First-principles data

single Ti adatom at an A step (with a square microfacet) of Au(111) by RPBE (remark: the adatom is metastable, as it's lower once it enters or rearranges the surface) → energy change on moving from the terrace to the foot of the step -0.977 eV
single Hf adatom at an A step (with a square microfacet) of Al(111) by RPBE (remark: the adatom is metastable, as it's lower once it enters or rearranges the surface) → energy change on moving from the terrace to the foot of the step -1.152 eV
In adatom at a close-packed Mo(110) step by PBEsol → energy change on moving from the terrace to the foot of the step -0.757 eV
isolated Ag(ads) at step B (triangular microfacet) of Os(0001) by r²SCAN+rVV10 → energy change on moving from the terrace to the foot of the step -0.401 eV
single Mo adatom at an A step (with a square microfacet) of fcc Co(111) by RPBE (remark: the adatom is metastable, as it's lower once it enters or rearranges the surface; functionals disagree on its spin) → energy change on moving from the terrace to the foot of the step -0.632 eV
isolated W(ads) at step B (triangular microfacet) of Ru(0001) by RPBE (remark: the adatom is metastable, as it's lower once it enters or rearranges the surface) → energy change on moving from the terrace to the foot of the step -0.634 eV
a single W adatom at an A step (with a square microfacet) of Ir(111) by RPBE → energy change on moving from the terrace to the foot of the step -1.426 eV
isolated Mg(ads) at step B (triangular microfacet) of Rh(111) by RPBE → energy change on moving from the terrace to the foot of the step -0.588 eV
isolated Hf(ads) at step B (triangular microfacet) of Pd(111) by PBEsol (remark: the adatom is metastable, as it's lower once it enters or rearranges the surface; the program warned about an electronic state) → energy change on moving from the terrace to the foot of the step -1.335 eV